FePd6Sb (P4/mmm)
functional: r²SCAN
ρ × λ (worst axis): 38.5 ×10⁻¹⁶ Ω m²

Ni₅PdPt₆ (Immm)
functional: r²SCAN
ρ × λ (worst axis): 9.33 ×10⁻¹⁶ Ω m²
transport spin polarisation: 29 %

YMg3Cu3 (P63/m)
functional: r²SCAN
ρ × λ (worst axis): 19.5 ×10⁻¹⁶ Ω m²

Ga₂IrSr (Cmcm)
functional: r²SCAN
ρ × λ (worst axis): 38.1 ×10⁻¹⁶ Ω m²

Fe₈MgZr₃ (R3m)
functional: r²SCAN
ρ × λ (worst axis): 28.8 ×10⁻¹⁶ Ω m²
transport spin polarisation: 47 %

LaPtCuGe2 (I-4m2)
functional: r²SCAN
ρ × λ (worst axis): 16.9 ×10⁻¹⁶ Ω m²

B₂LaRh₂ (I4/mmm)
functional: r²SCAN
ρ × λ (worst axis): 22.7 ×10⁻¹⁶ Ω m²

Pb4ZrSb3O13 (R3m)
functional: r²SCAN
ρ × λ (worst axis): 45.8 ×10⁻¹⁶ Ω m²

Au₇BiSr₂ (P-4m2)
functional: r²SCAN
ρ × λ (worst axis): 32.7 ×10⁻¹⁶ Ω m²

Bi₄Mg₄Pd₅ (R3m)
functional: r²SCAN
ρ × λ (worst axis): 28.6 ×10⁻¹⁶ Ω m²

CuGaMn (P6₃/mmc)
functional: r²SCAN
ρ × λ (worst axis): 22.6 ×10⁻¹⁶ Ω m²

AlGa₂Pd₅ (Pbam)
functional: r²SCAN
ρ × λ (worst axis): 21.7 ×10⁻¹⁶ Ω m²

AlCu₂Sr (P6₃/mmc)
functional: r²SCAN
ρ × λ (worst axis): 40.9 ×10⁻¹⁶ Ω m²

Au₄CuScZn₂ (R-3m)
functional: r²SCAN
ρ × λ (worst axis): 22.8 ×10⁻¹⁶ Ω m²

Cu2SnP (Pmmn)
functional: r²SCAN
ρ × λ (worst axis): 11.9 ×10⁻¹⁶ Ω m²

ZnAlF6 (R-3)
functional: r²SCAN
ρ × λ (worst axis): 46.9 ×10⁻¹⁶ Ω m²
transport spin polarisation: -100 %

Ga₁₅InMg₄ (P4/mmm)
functional: r²SCAN
ρ × λ (worst axis): 10.2 ×10⁻¹⁶ Ω m²

AlHfNi₆ (P4/mmm)
functional: r²SCAN
ρ × λ (worst axis): 24.9 ×10⁻¹⁶ Ω m²
transport spin polarisation: 9 %

tetragonal As₂BaNi₂
functional: r²SCAN
ρ × λ (worst axis): 31.3 ×10⁻¹⁶ Ω m²

LiO₅Pa₂ (C2/c)
functional: r²SCAN
ρ × λ (worst axis): 424 ×10⁻¹⁶ Ω m²
transport spin polarisation: 100 %

La₃Ru (Pnma)
functional: r²SCAN
ρ × λ (worst axis): 37.1 ×10⁻¹⁶ Ω m²

CaSc₃Se₄ (P4/mmm)
functional: r²SCAN
ρ × λ (worst axis): 35.1 ×10⁻¹⁶ Ω m²

Ba₂Pd₁₂Sn₇ (P-3)
functional: r²SCAN
ρ × λ (worst axis): 27.7 ×10⁻¹⁶ Ω m²

Ca2LaAu2 (P4/mbm)
functional: r²SCAN
ρ × λ (worst axis): 28.0 ×10⁻¹⁶ Ω m²